Relaxed structures from a DFT study of Ca on Ga's site next to Zn on Ga's site in Ga2O3 (C2/m)

They can include metastable forms and reference structures, such as a clean host or a free molecule. Learned potentials proposed many of the starting structures, and made any amorphous part.

A periodic cell (CaGa66O102Zn, charge -1, net moment 1 μB), relaxed in HSE06:
170
Lattice="-3.3664 -4.563 -11.2802 -1.3865 -12.168 5.6401 -10.8923 6.084 -5.6401" pbc="T T T"
Ga -13.539 1.517 -15.258
O -13.09 -4.578 -13.492
O -13.111 -1.526 -13.487
O -13.084 1.529 -13.482
Ga -10.213 -3.063 -12.949
Ga -10.184 -0.022 -12.939
O -9.214 -4.577 -12.666
O -9.216 -1.562 -12.652
Ga -13.446 -6.097 -12.334
Ga -13.441 -3.052 -12.336
Ga -13.428 0.005 -12.325
O -11.563 -3.047 -11.661
O -11.555 -0.016 -11.65
O -11.541 -6.104 -11.647
O -5.399 -4.57 -11.644
O -13.606 -7.598 -10.946
O -7.455 -6.083 -10.928
O -13.603 -4.569 -10.925
O -7.46 -3.064 -10.905
O -13.615 -1.528 -10.923
Ga -11.708 -7.625 -10.252
Ga -11.723 -4.543 -10.265
Ga -11.726 -10.659 -10.245
Ga -5.563 -6.084 -10.212
Ga -5.541 -3.04 -10.238
Ga -11.724 -1.503 -10.246
Ga -11.736 1.541 -10.226
O -9.827 -4.53 -9.968
O -3.64 -6.085 -9.917
O -9.813 -1.512 -9.918
O -9.827 1.513 -9.891
O -9.788 -7.606 -9.742
Ga -8.809 -6.029 -9.652
Ga -8.812 -9.189 -9.641
Ga -8.82 -3.03 -9.62
Ga -8.814 0.005 -9.636
O -12.098 -9.134 -9.187
O -12.072 -12.183 -9.075
O -12.082 -6.068 -9.115
O -5.849 -4.548 -9.086
O -12.067 -3.025 -9.088
O -5.884 -1.531 -9.07
O -12.074 0.012 -9.079
O -5.897 -7.602 -9.043
O -12.053 3.058 -9.032
O -8.196 -9.407 -7.968
O -8.232 -5.819 -7.966
O -8.355 0.025 -7.855
O -8.317 -12.262 -7.843
O -8.371 -2.974 -7.85
Ga -5.449 -13.692 -7.297
Ga -5.468 -10.659 -7.303
Zn -11.764 -9.266 -7.338
Ga -5.391 -7.607 -7.267
Ga -11.77 -5.951 -7.336
Ga -5.447 -4.556 -7.302
Ga -11.603 -2.996 -7.313
Ga -5.45 -1.52 -7.296
Ga -11.608 0.023 -7.309
Ga -11.593 3.049 -7.27
O -4.46 -12.175 -7.023
O -10.562 -10.723 -6.998
O -4.445 -9.156 -7.022
O -10.88 -7.544 -6.976
O -4.435 -6.063 -7.024
O -10.642 -4.535 -7.037
O -4.454 -3.033 -7.002
O -10.614 -1.488 -7.02
O -10.61 1.527 -6.996
O -10.596 4.565 -7.029
Ca -8.649 -7.623 -6.792
Ga -8.687 -13.728 -6.666
Ga -8.687 -10.717 -6.693
Ga -8.683 -4.512 -6.694
Ga -2.556 -3.042 -6.666
Ga -8.696 -1.484 -6.688
Ga -8.695 1.536 -6.699
O -6.777 -13.724 -5.991
O -6.764 -10.707 -5.981
O -12.997 -6.039 -5.976
O -6.763 -4.512 -5.999
O -6.794 -1.498 -6.004
O -6.806 1.532 -6.007
O -13.037 -9.135 -5.901
O -6.61 -7.608 -5.886
O -8.833 -12.235 -5.259
O -2.739 -4.586 -5.267
O -8.851 -3.004 -5.291
O -2.744 -1.484 -5.256
O -8.856 0.008 -5.28
O -8.855 3.037 -5.287
O -8.804 -9.298 -5.213
O -8.812 -5.913 -5.228
Ga -6.938 -12.176 -4.586
Ga -6.945 -9.139 -4.581
Ga -13.12 -7.628 -4.597
Ga -6.946 -6.083 -4.59
Ga -6.951 -3.04 -4.609
Ga -6.969 0.001 -4.598
Ga -6.97 3.042 -4.594
O -11.121 -7.601 -4.471
O -5.01 -15.212 -4.269
O -5.017 -12.186 -4.253
O -11.201 -4.553 -4.283
O -11.18 -1.524 -4.289
O -5.062 0.012 -4.256
O -11.181 1.523 -4.27
O -5.025 -9.147 -4.226
O -5.037 -6.076 -4.228
O -5.042 -3.029 -4.249
Ga -4.019 -13.699 -3.968
Ga -4.04 -10.662 -3.967
Ga -10.182 -9.155 -4.015
Ga -4.062 -7.608 -3.98
Ga -10.178 -6.056 -4.012
Ga -4.062 -4.556 -3.967
Ga -10.195 -3.043 -4
Ga -4.072 -1.505 -3.962
Ga -10.203 -0.003 -3.982
Ga -10.188 3.039 -3.982
O -7.254 -10.669 -3.413
O -7.321 -7.606 -3.418
O -7.256 -4.542 -3.433
O -7.294 -1.525 -3.44
O -7.316 1.515 -3.44
O -3.59 -13.68 -2.183
O -3.579 -10.656 -2.186
O -9.773 -9.113 -2.226
O -3.592 -7.605 -2.201
O -9.765 -6.091 -2.232
O -3.59 -4.551 -2.197
O -9.738 -3.045 -2.227
O -3.593 -1.525 -2.197
O -3.586 1.492 -2.198
Ga -6.837 -7.599 -1.657
Ga -6.816 -4.561 -1.67
Ga -6.839 -1.532 -1.669
Ga -6.836 -10.639 -1.644
O -5.847 -9.119 -1.355
O -5.836 -6.085 -1.378
O -11.983 -4.564 -1.38
O -5.861 -12.163 -1.348
O -5.849 -3.038 -1.311
Ga -10.075 -7.601 -1.06
Ga -10.068 -4.564 -1.066
Ga -3.975 -12.166 -1.016
Ga -3.937 -9.118 -1.039
Ga -3.928 -6.082 -1.047
Ga -3.926 -3.042 -1.035
Ga -3.929 -0.013 -1.036
O -2.05 -9.111 -0.367
O -8.195 -7.613 -0.377
O -2.049 -6.076 -0.369
O -8.178 -4.558 -0.414
O -2.04 -3.037 -0.334
O -10.245 -6.102 0.331
O -4.117 -10.625 0.384
O -4.099 -7.6 0.374
O -4.095 -4.558 0.352
Ga -2.203 -7.61 1.039
Ga -2.222 -10.644 1.062
Ga -2.212 -4.561 1.069
O -6.453 -6.126 1.312
O -6.448 -9.129 1.376
Ga -5.459 -10.64 1.677
Ga -5.443 -7.616 1.679
O -2.509 -12.188 2.205
O -2.54 -9.128 2.207
O -2.49 -6.1 2.19
Ga -2.079 -12.168 3.985

A periodic cell (CaGa66O102Zn, charge -2), relaxed in HSE06:
170
Lattice="-3.3664 -4.563 -11.2802 -1.3865 -12.168 5.6401 -10.8923 6.084 -5.6401" pbc="T T T"
Ga -13.575 -1.523 -15.246
Ga -13.553 1.519 -15.248
O -13.048 -4.59 -13.498
O -13.073 -1.523 -13.489
O -13.043 1.545 -13.489
Ga -10.226 -3.059 -12.943
Ga -10.221 -0.015 -12.937
O -9.218 -4.569 -12.678
O -9.241 -1.542 -12.646
Ga -13.434 -6.093 -12.333
Ga -13.453 -3.053 -12.343
Ga -13.448 0.007 -12.337
O -11.534 -6.109 -11.657
O -11.57 -3.046 -11.653
O -5.406 -4.557 -11.649
O -11.565 -0.004 -11.64
O -7.467 -6.065 -10.962
O -13.589 -7.616 -10.926
O -13.59 -4.591 -10.915
O -7.472 -3.049 -10.909
O -13.605 -1.521 -10.909
Ga -11.726 -4.551 -10.251
Ga -11.728 -10.668 -10.244
Ga -11.688 -7.609 -10.234
Ga -5.579 -6.095 -10.203
Ga -5.552 -3.039 -10.24
Ga -11.738 -1.511 -10.234
Ga -11.726 1.529 -10.229
O -9.826 -4.531 -9.977
O -9.766 -7.609 -9.855
O -3.645 -6.08 -9.918
O -9.821 -1.513 -9.914
O -9.824 1.513 -9.898
Ga -8.803 -9.182 -9.659
Ga -8.805 -6.035 -9.664
Ga -8.827 -3.033 -9.617
Ga -8.82 0.002 -9.625
O -12.069 -12.185 -9.071
O -12.078 -9.149 -9.118
O -5.943 -7.6 -9.129
O -12.075 -6.067 -9.114
O -5.858 -4.538 -9.091
O -12.064 -3.032 -9.076
O -5.892 -1.515 -9.082
O -12.069 0.01 -9.071
O -12.036 3.062 -9.075
O -8.238 -9.405 -7.973
O -8.237 -5.812 -7.979
O -8.379 -12.242 -7.833
O -8.377 -2.972 -7.849
O -8.362 0.021 -7.849
Ga -5.45 -13.692 -7.296
Ga -5.44 -10.644 -7.292
Ga -11.671 -9.154 -7.328
Zn -5.427 -7.603 -7.265
Ga -11.665 -6.059 -7.326
Ga -5.438 -4.566 -7.301
Ga -11.599 -3.03 -7.302
Ga -5.449 -1.514 -7.307
Ga -11.609 0.012 -7.299
Ga -11.591 3.049 -7.301
O -10.812 -7.607 -7.067
O -4.448 -12.188 -7.019
O -10.636 -10.655 -7.023
O -4.397 -9.206 -6.994
O -4.393 -6.001 -6.997
O -10.63 -4.558 -7.027
O -4.45 -3.019 -7.022
O -10.62 -1.505 -7.013
O -10.611 1.524 -7.012
O -10.601 4.566 -7.012
Ca -8.653 -7.607 -6.781
Ga -8.705 -13.721 -6.662
Ga -8.686 -10.695 -6.681
Ga -8.68 -4.519 -6.691
Ga -2.556 -3.041 -6.677
Ga -8.7 -1.491 -6.682
Ga -8.699 1.529 -6.68
O -6.789 -13.714 -5.999
O -6.772 -10.715 -5.991
O -12.962 -9.138 -5.982
O -12.962 -6.05 -5.979
O -6.772 -4.499 -6.004
O -6.791 -1.492 -6.014
O -6.799 1.523 -6.004
O -6.664 -7.61 -5.777
O -8.859 -12.219 -5.269
O -2.704 -4.537 -5.263
O -8.851 -2.994 -5.283
O -2.704 -1.505 -5.274
O -8.856 0.008 -5.279
O -8.861 3.033 -5.27
O -8.834 -9.319 -5.204
O -8.831 -5.894 -5.208
Ga -6.939 -12.16 -4.6
Ga -6.957 -9.107 -4.573
Ga -13.072 -7.599 -4.601
Ga -6.96 -6.112 -4.575
Ga -6.944 -3.054 -4.614
Ga -6.957 -0.007 -4.605
Ga -6.975 3.033 -4.589
O -5.017 -15.206 -4.27
O -5.017 -12.184 -4.257
O -11.148 -7.6 -4.279
O -11.202 -4.548 -4.257
O -5.03 -3.027 -4.274
O -11.179 -1.525 -4.276
O -5.044 0.005 -4.274
O -11.179 1.517 -4.278
O -5.031 -9.152 -4.193
O -5.039 -6.067 -4.203
Ga -4.023 -13.695 -3.972
Ga -4.035 -10.66 -3.971
Ga -10.187 -9.148 -3.981
Ga -4.075 -7.607 -3.995
Ga -10.181 -6.057 -3.98
Ga -4.053 -4.554 -3.984
Ga -10.189 -3.043 -3.988
Ga -4.048 -1.511 -3.987
Ga -10.201 -0.002 -3.973
O -7.281 -1.53 -3.452
O -7.256 -10.664 -3.415
O -7.37 -7.61 -3.356
O -7.255 -4.547 -3.426
O -7.302 1.506 -3.442
O -3.569 -13.682 -2.195
O -3.581 -10.653 -2.187
O -9.764 -9.129 -2.195
O -3.598 -7.604 -2.205
O -9.751 -6.078 -2.195
O -3.579 -4.553 -2.214
O -9.726 -3.051 -2.215
O -3.587 -1.517 -2.221
O -3.604 1.505 -2.199
Ga -6.819 -4.562 -1.66
Ga -6.834 -1.531 -1.677
Ga -6.827 -10.643 -1.648
Ga -6.837 -7.603 -1.625
O -5.842 -12.166 -1.357
O -5.84 -6.085 -1.359
O -11.985 -4.564 -1.37
O -5.836 -3.039 -1.356
O -5.846 -9.124 -1.333
Ga -10.081 -7.604 -1.051
Ga -3.924 -6.078 -1.057
Ga -3.913 -3.04 -1.055
Ga -3.94 -12.165 -1.028
Ga -3.933 -9.116 -1.043
Ga -10.068 -4.561 -1.045
Ga -3.931 -0.013 -1.046
O -2.049 -9.114 -0.36
O -8.201 -7.619 -0.352
O -2.049 -6.085 -0.365
O -8.17 -4.562 -0.373
O -2.042 -3.034 -0.39
O -4.1 -4.576 0.323
O -4.108 -10.634 0.381
O -4.102 -7.606 0.379
O -10.242 -6.093 0.357
Ga -2.205 -7.602 1.048
Ga -2.215 -10.641 1.056
Ga -2.222 -4.548 1.082
O -6.461 -6.122 1.32
O -6.449 -9.132 1.379
Ga -5.452 -10.642 1.67
Ga -5.449 -7.614 1.675
O -2.534 -12.171 2.211
O -2.551 -9.126 2.211
O -2.499 -6.103 2.199
Ga -2.082 -12.167 3.986

A periodic cell (CaGa66O102Zn, charge -1, net moment 1 μB), relaxed in DD-r2SCAN (26.5% exact exchange):
170
Lattice="-3.3153 -4.5262 -11.2031 -1.3831 -12.0698 5.6015 -10.7797 6.0349 -5.6015" pbc="T T T"
Ga -13.376 1.504 -15.153
O -12.936 -4.541 -13.402
O -12.956 -1.514 -13.396
O -12.926 1.518 -13.388
Ga -10.097 -3.04 -12.861
Ga -10.07 -0.025 -12.851
O -9.102 -4.542 -12.582
O -9.104 -1.551 -12.568
Ga -13.297 -6.048 -12.252
Ga -13.294 -3.027 -12.253
Ga -13.279 0.004 -12.241
O -11.408 -6.055 -11.567
O -5.324 -4.535 -11.56
O -11.431 -3.021 -11.579
O -11.423 -0.016 -11.567
O -13.462 -7.537 -10.879
O -7.368 -6.035 -10.855
O -13.46 -4.53 -10.858
O -13.47 -1.516 -10.853
O -7.372 -3.041 -10.834
Ga -11.6 -10.575 -10.18
Ga -11.583 -7.564 -10.186
Ga -11.596 -4.505 -10.203
Ga -5.471 -3.017 -10.168
Ga -11.597 -1.492 -10.177
Ga -11.608 1.526 -10.154
Ga -5.494 -6.035 -10.142
O -9.719 -4.495 -9.898
O -3.59 -6.036 -9.845
O -9.704 -1.502 -9.847
O -9.719 1.498 -9.818
O -9.683 -7.546 -9.665
Ga -8.708 -9.116 -9.575
Ga -8.705 -5.982 -9.587
Ga -8.713 -3.007 -9.553
Ga -8.708 0.003 -9.568
O -11.984 -9.063 -9.132
O -11.969 -6.016 -9.064
O -11.95 -12.086 -9.013
O -5.834 -7.541 -8.982
O -5.783 -4.511 -9.024
O -11.945 -3.002 -9.026
O -5.82 -1.52 -9.007
O -11.952 0.008 -9.016
O -11.936 3.03 -8.968
O -8.09 -9.341 -7.916
O -8.129 -5.766 -7.913
O -8.215 -12.165 -7.789
O -8.27 -2.95 -7.795
O -8.252 0.023 -7.801
Ga -5.412 -10.572 -7.255
Zn -11.666 -9.214 -7.298
Ga -11.671 -5.888 -7.3
Ga -5.389 -4.521 -7.253
Ga -11.484 -2.969 -7.264
Ga -11.49 0.024 -7.26
Ga -5.39 -13.582 -7.248
Ga -5.335 -7.545 -7.22
Ga -5.39 -1.51 -7.246
Ga -11.476 3.023 -7.22
O -4.405 -12.075 -6.979
O -10.447 -10.639 -6.955
O -4.391 -9.083 -6.978
O -10.781 -7.485 -6.989
O -4.38 -6.015 -6.979
O -10.53 -4.501 -6.995
O -4.398 -3.01 -6.956
O -10.497 -1.475 -6.975
O -10.494 1.514 -6.952
O -10.482 4.526 -6.982
Ca -8.562 -7.564 -6.753
Ga -8.598 1.523 -6.652
Ga -8.59 -13.618 -6.619
Ga -8.59 -10.633 -6.642
Ga -8.591 -4.476 -6.645
Ga -2.519 -3.017 -6.616
Ga -8.599 -1.473 -6.641
O -6.686 -4.476 -5.952
O -6.716 -1.487 -5.959
O -6.727 1.518 -5.961
O -6.699 -13.615 -5.946
O -6.686 -10.622 -5.934
O -12.898 -9.062 -5.855
O -12.857 -5.995 -5.93
O -6.537 -7.548 -5.843
O -8.761 -2.981 -5.258
O -8.763 3.012 -5.254
O -8.742 -12.138 -5.226
O -8.717 -9.226 -5.181
O -8.727 -5.866 -5.198
O -2.706 -4.55 -5.234
O -2.708 -1.475 -5.222
O -8.764 0.008 -5.248
Ga -6.864 -12.08 -4.553
Ga -6.874 -9.067 -4.551
Ga -12.98 -7.568 -4.561
Ga -6.877 -6.035 -4.561
Ga -6.878 -3.016 -4.578
Ga -6.895 0.001 -4.567
Ga -6.897 3.017 -4.563
O -11.015 -7.543 -4.417
O -11.09 -4.518 -4.25
O -11.067 -1.514 -4.259
O -4.954 -15.09 -4.237
O -4.962 -12.091 -4.22
O -4.973 -9.076 -4.193
O -4.985 -6.028 -4.196
O -4.988 -3.004 -4.216
O -5.007 0.011 -4.224
O -11.07 1.51 -4.239
Ga -10.08 -9.08 -3.983
Ga -4.013 -7.548 -3.953
Ga -10.077 -6.013 -3.98
Ga -10.087 -3.021 -3.972
Ga -10.095 -0.004 -3.956
Ga -10.079 3.014 -3.955
Ga -3.965 -13.59 -3.94
Ga -3.988 -10.578 -3.94
Ga -4.012 -4.52 -3.939
Ga -4.019 -1.494 -3.933
O -7.187 -10.585 -3.389
O -7.253 -7.547 -3.396
O -7.19 -4.506 -3.409
O -7.226 -1.513 -3.417
O -7.247 1.502 -3.416
O -3.541 -13.57 -2.167
O -3.526 -10.575 -2.171
O -9.665 -9.043 -2.209
O -3.545 -7.546 -2.187
O -9.658 -6.041 -2.215
O -3.545 -4.516 -2.181
O -9.634 -3.021 -2.213
O -3.547 -1.514 -2.181
O -3.539 1.479 -2.183
Ga -6.751 -4.526 -1.66
Ga -6.775 -1.521 -1.66
Ga -6.773 -10.555 -1.634
Ga -6.773 -7.541 -1.647
O -5.776 -6.038 -1.37
O -11.866 -4.528 -1.374
O -5.8 -12.067 -1.342
O -5.785 -9.048 -1.349
O -5.788 -3.014 -1.304
Ga -9.976 -7.542 -1.054
Ga -9.969 -4.528 -1.059
Ga -3.934 -12.071 -1.004
Ga -3.895 -9.047 -1.032
Ga -3.887 -6.036 -1.04
Ga -3.884 -3.019 -1.027
Ga -3.887 -0.013 -1.028
O -2.026 -9.039 -0.362
O -8.113 -7.554 -0.371
O -2.026 -6.028 -0.364
O -8.096 -4.521 -0.407
O -2.018 -3.014 -0.328
O -10.152 -6.056 0.323
O -4.06 -4.522 0.347
O -4.08 -10.541 0.377
O -4.062 -7.54 0.368
Ga -2.184 -7.55 1.031
Ga -2.204 -10.56 1.057
Ga -2.194 -4.526 1.061
O -6.397 -6.077 1.307
O -6.39 -9.055 1.37
Ga -5.404 -10.554 1.667
Ga -5.388 -7.554 1.669
O -2.501 -12.089 2.192
O -2.527 -9.056 2.192
O -2.475 -6.054 2.173
Ga -2.07 -12.07 3.958

A periodic cell (CaGa66O102Zn, charge -2), relaxed in DD-r2SCAN (26.5% exact exchange):
170
Lattice="-3.3153 -4.5262 -11.2031 -1.3831 -12.0698 5.6015 -10.7797 6.0349 -5.6015" pbc="T T T"
Ga -13.416 -1.512 -15.143
Ga -13.394 1.505 -15.144
O -12.892 -4.552 -13.406
O -12.917 -1.511 -13.398
O -12.888 1.531 -13.398
Ga -10.112 -3.034 -12.855
Ga -10.106 -0.016 -12.85
O -9.107 -4.532 -12.594
O -9.129 -1.53 -12.562
Ga -13.302 -3.027 -12.258
Ga -13.296 0.006 -12.252
Ga -13.285 -6.042 -12.247
O -11.402 -6.06 -11.572
O -5.331 -4.52 -11.567
O -11.437 -3.02 -11.57
O -11.432 -0.005 -11.557
O -13.444 -7.554 -10.855
O -7.379 -6.016 -10.891
O -13.445 -4.553 -10.845
O -7.384 -3.026 -10.838
O -13.461 -1.509 -10.839
Ga -11.601 -10.582 -10.175
Ga -11.562 -7.547 -10.163
Ga -11.598 -4.515 -10.181
Ga -5.483 -3.014 -10.172
Ga -11.609 -1.5 -10.165
Ga -11.599 1.516 -10.159
Ga -5.511 -6.046 -10.135
O -9.718 -4.495 -9.906
O -9.658 -7.548 -9.781
O -3.597 -6.032 -9.849
O -9.712 -1.502 -9.843
O -9.716 1.5 -9.828
Ga -8.698 -9.108 -9.596
Ga -8.7 -5.986 -9.6
Ga -8.715 0.001 -9.559
Ga -8.72 -3.009 -9.55
O -11.956 -9.076 -9.055
O -5.884 -7.54 -9.069
O -11.953 -6.017 -9.051
O -11.946 -12.086 -9.01
O -5.793 -4.501 -9.03
O -11.942 -3.009 -9.014
O -5.829 -1.504 -9.019
O -11.946 0.008 -9.01
O -11.915 3.036 -9.012
O -8.133 -9.341 -7.923
O -8.132 -5.753 -7.929
O -8.277 -12.146 -7.781
O -8.274 -2.945 -7.795
O -8.261 0.021 -7.796
Ga -11.554 -9.084 -7.278
Ga -11.548 -6.007 -7.276
Ga -5.383 -4.533 -7.253
Ga -11.481 -3.004 -7.254
Ga -5.39 -1.504 -7.258
Ga -11.49 0.012 -7.251
Ga -11.472 3.025 -7.252
Ga -5.391 -13.579 -7.248
Ga -5.385 -10.556 -7.245
Zn -5.368 -7.542 -7.22
O -4.393 -12.087 -6.975
O -10.52 -10.571 -6.979
O -4.342 -9.132 -6.953
O -10.702 -7.546 -7.019
O -4.337 -5.953 -6.955
O -10.514 -4.519 -6.982
O -4.395 -2.998 -6.977
O -10.504 -1.492 -6.968
O -10.495 1.512 -6.967
O -10.485 4.53 -6.968
Ca -8.554 -7.546 -6.748
Ga -8.609 -13.611 -6.617
Ga -8.591 -10.611 -6.634
Ga -8.585 -4.48 -6.643
Ga -2.52 -3.018 -6.631
Ga -8.604 -1.478 -6.635
Ga -8.603 1.518 -6.635
O -6.712 -13.604 -5.955
O -6.694 -4.463 -5.957
O -6.714 -1.48 -5.968
O -6.721 1.511 -5.96
O -6.694 -10.63 -5.945
O -12.827 -9.066 -5.937
O -12.827 -6.001 -5.934
O -6.584 -7.549 -5.737
O -8.768 -12.122 -5.237
O -8.744 -9.244 -5.175
O -8.741 -5.847 -5.179
O -2.672 -4.503 -5.231
O -8.761 -2.969 -5.25
O -2.672 -1.495 -5.242
O -8.766 0.009 -5.246
O -8.77 3.009 -5.239
Ga -6.867 -12.064 -4.568
Ga -12.943 -7.538 -4.571
Ga -6.872 -3.028 -4.581
Ga -6.885 -0.006 -4.573
Ga -6.902 3.009 -4.559
Ga -6.885 -9.036 -4.545
Ga -6.888 -6.061 -4.547
O -4.964 -15.083 -4.239
O -4.964 -12.087 -4.225
O -4.98 -9.081 -4.161
O -11.04 -7.539 -4.245
O -4.987 -6.017 -4.171
O -11.091 -4.512 -4.225
O -4.977 -3.001 -4.241
O -11.066 -1.514 -4.245
O -4.991 0.006 -4.242
O -11.069 1.504 -4.247
Ga -10.08 -9.073 -3.955
Ga -4.028 -7.546 -3.971
Ga -10.074 -6.01 -3.954
Ga -4.004 -4.517 -3.957
Ga -10.08 -3.019 -3.96
Ga -3.998 -1.498 -3.96
Ga -3.972 -13.585 -3.944
Ga -3.985 -10.575 -3.944
Ga -10.093 -0.003 -3.945
O -7.19 -10.579 -3.392
O -7.19 -4.51 -3.402
O -7.214 -1.517 -3.426
O -7.234 1.496 -3.418
O -7.301 -7.549 -3.336
O -3.524 -13.573 -2.179
O -3.536 -10.568 -2.173
O -9.659 -9.055 -2.182
O -3.553 -7.544 -2.194
O -9.646 -6.028 -2.182
O -3.533 -4.516 -2.201
O -9.622 -3.025 -2.199
O -3.542 -1.505 -2.207
O -3.558 1.492 -2.186
Ga -6.771 -1.519 -1.665
Ga -6.765 -10.559 -1.638
Ga -6.774 -7.543 -1.617
Ga -6.756 -4.526 -1.649
O -5.782 -12.069 -1.35
O -5.78 -6.037 -1.354
O -11.867 -4.526 -1.364
O -5.787 -9.051 -1.329
O -5.776 -3.015 -1.349
Ga -3.883 -6.031 -1.052
Ga -3.9 -12.068 -1.021
Ga -3.893 -9.044 -1.038
Ga -9.981 -7.543 -1.045
Ga -9.969 -4.523 -1.037
Ga -3.873 -3.016 -1.048
Ga -3.89 -0.012 -1.04
O -2.026 -9.041 -0.355
O -2.026 -6.037 -0.361
O -8.089 -4.525 -0.366
O -2.018 -3.01 -0.383
O -8.12 -7.558 -0.348
O -4.064 -4.54 0.316
O -4.072 -10.548 0.373
O -4.066 -7.545 0.37
O -10.148 -6.044 0.35
Ga -2.198 -10.556 1.048
Ga -2.186 -7.542 1.038
Ga -2.204 -4.513 1.072
O -6.404 -6.073 1.312
O -6.391 -9.057 1.371
Ga -5.399 -10.554 1.658
Ga -5.394 -7.551 1.664
O -2.522 -12.073 2.196
O -2.538 -9.052 2.195
O -2.485 -6.056 2.181
Ga -2.073 -12.068 3.957

A periodic cell (CaGa66O102Zn, charge -1, net moment 1 μB), relaxed in r2SCAN:
170
Lattice="-3.3555 -4.5596 -11.2827 -1.3864 -12.1589 5.6413 -10.8701 6.0794 -5.6413" pbc="T T T"
Ga -13.506 1.515 -15.259
O -13.044 -4.575 -13.494
O -13.066 -1.526 -13.491
O -13.044 1.524 -13.486
Ga -10.194 -3.057 -12.953
Ga -10.168 -0.013 -12.945
O -9.191 -4.571 -12.673
O -9.195 -1.555 -12.661
Ga -13.414 -6.092 -12.336
Ga -13.412 -3.05 -12.339
Ga -13.402 0.003 -12.33
O -11.535 -3.044 -11.656
O -11.511 -6.099 -11.641
O -5.381 -4.568 -11.643
O -11.528 -0.015 -11.648
O -13.577 -7.595 -10.95
O -7.439 -6.08 -10.938
O -13.578 -4.568 -10.933
O -7.445 -3.063 -10.914
O -13.59 -1.528 -10.933
Ga -11.7 -4.542 -10.261
Ga -11.7 -10.653 -10.246
Ga -11.678 -7.614 -10.247
Ga -5.549 -6.08 -10.216
Ga -5.528 -3.038 -10.241
Ga -11.7 -1.505 -10.249
Ga -11.712 1.536 -10.233
O -9.806 -4.529 -9.964
O -3.63 -6.083 -9.922
O -9.793 -1.514 -9.916
O -9.806 1.509 -9.89
O -9.762 -7.602 -9.734
Ga -8.781 -6.023 -9.651
Ga -8.782 -9.186 -9.642
Ga -8.793 -3.029 -9.619
Ga -8.79 0.001 -9.635
O -12.089 -9.127 -9.177
O -12.064 -12.174 -9.078
O -5.899 -7.598 -9.05
O -12.072 -6.066 -9.112
O -5.844 -4.544 -9.092
O -12.058 -3.025 -9.089
O -5.887 -1.53 -9.072
O -12.064 0.009 -9.083
O -12.045 3.054 -9.039
O -8.149 -9.41 -7.974
O -8.182 -5.808 -7.971
O -8.332 -2.973 -7.851
O -8.32 0.022 -7.857
O -8.281 -12.254 -7.845
Ga -5.442 -13.683 -7.302
Ga -5.462 -10.653 -7.31
Zn -11.716 -9.224 -7.337
Ga -5.391 -7.604 -7.274
Ga -11.726 -5.979 -7.33
Ga -5.442 -4.555 -7.308
Ga -11.582 -3.006 -7.317
Ga -5.442 -1.521 -7.3
Ga -11.587 0.018 -7.316
Ga -11.573 3.044 -7.279
O -4.447 -12.167 -7.029
O -10.539 -10.707 -7.011
O -4.435 -9.151 -7.03
O -4.427 -6.062 -7.033
O -10.612 -4.541 -7.044
O -4.443 -3.033 -7.008
O -10.589 -1.494 -7.027
O -10.585 1.523 -7.006
O -10.569 4.56 -7.043
O -10.858 -7.552 -6.948
Ca -8.646 -7.619 -6.82
Ga -8.67 -13.718 -6.669
Ga -8.666 -10.71 -6.695
Ga -8.664 -4.511 -6.696
Ga -2.546 -3.042 -6.671
Ga -8.676 -1.486 -6.69
Ga -8.674 1.532 -6.701
O -6.761 -13.714 -5.988
O -6.747 -10.699 -5.977
O -12.969 -6.036 -5.97
O -6.746 -4.511 -5.992
O -6.776 -1.499 -5.999
O -6.788 1.529 -6.003
O -13.004 -9.133 -5.905
O -6.602 -7.604 -5.888
O -8.819 -12.225 -5.267
O -2.738 -4.585 -5.276
O -8.836 -3.004 -5.296
O -2.742 -1.488 -5.266
O -8.84 0.008 -5.287
O -8.839 3.036 -5.296
O -8.791 -9.289 -5.227
O -8.799 -5.916 -5.24
Ga -6.925 -12.169 -4.586
Ga -6.935 -9.131 -4.589
Ga -13.101 -7.622 -4.605
Ga -6.937 -6.081 -4.596
Ga -6.94 -3.039 -4.607
Ga -6.956 0.001 -4.598
Ga -6.957 3.039 -4.594
O -11.107 -7.596 -4.436
O -5 -15.2 -4.268
O -5.009 -12.179 -4.251
O -11.179 -4.551 -4.277
O -11.157 -1.525 -4.286
O -5.054 0.011 -4.253
O -11.159 1.521 -4.269
O -5.02 -9.141 -4.225
O -5.032 -6.073 -4.225
O -5.036 -3.028 -4.242
Ga -4.005 -13.688 -3.965
Ga -4.029 -10.654 -3.966
Ga -10.153 -9.154 -4.014
Ga -4.051 -7.603 -3.98
Ga -10.147 -6.049 -4.006
Ga -4.05 -4.554 -3.968
Ga -10.169 -3.042 -3.995
Ga -4.06 -1.506 -3.962
Ga -10.178 -0.004 -3.98
Ga -10.162 3.035 -3.982
O -7.258 -10.661 -3.417
O -7.325 -7.602 -3.423
O -7.262 -4.541 -3.432
O -7.298 -1.524 -3.439
O -7.319 1.514 -3.441
O -3.567 -13.671 -2.183
O -3.561 -10.647 -2.188
O -9.734 -9.109 -2.227
O -3.57 -7.601 -2.204
O -9.724 -6.085 -2.228
O -3.567 -4.549 -2.199
O -9.701 -3.044 -2.223
O -3.57 -1.525 -2.2
O -3.563 1.491 -2.2
Ga -6.829 -7.594 -1.664
Ga -6.808 -4.558 -1.671
Ga -6.83 -1.529 -1.671
Ga -6.828 -10.632 -1.65
O -5.848 -12.156 -1.354
O -5.836 -9.112 -1.361
O -5.825 -6.081 -1.382
O -11.959 -4.562 -1.386
O -5.837 -3.035 -1.312
Ga -10.053 -7.598 -1.061
Ga -3.919 -6.08 -1.05
Ga -10.048 -4.56 -1.062
Ga -3.963 -12.156 -1.02
Ga -3.93 -9.112 -1.04
Ga -3.916 -3.041 -1.039
Ga -3.92 -0.013 -1.039
O -2.043 -9.107 -0.362
O -8.177 -7.608 -0.372
O -2.041 -6.074 -0.367
O -8.157 -4.556 -0.397
O -2.032 -3.036 -0.333
O -10.228 -6.094 0.329
O -4.089 -4.557 0.344
O -4.115 -10.616 0.377
O -4.094 -7.595 0.367
Ga -2.198 -7.608 1.037
Ga -2.22 -10.639 1.06
Ga -2.207 -4.561 1.065
O -6.444 -6.121 1.32
O -6.439 -9.122 1.381
Ga -5.445 -10.632 1.679
Ga -5.428 -7.612 1.682
O -2.527 -12.179 2.205
O -2.551 -9.124 2.206
O -2.495 -6.1 2.186
Ga -2.082 -12.16 3.981
